formula	space group	system	functional	remark	intrinsic diffusion activation energy (equilibrium vacancies) [eV]	diffusion activation energy at constant vacancy concentration [eV]
copper	Fm-3m, #225	vacancy-mediated Cd diffusion, substitutional on the Cu site, paired with V_Cu	optB86b-vdW on r2SCAN geometries	the same calculation in r2SCAN missed its lab check on differences between solutes	1.64	0.50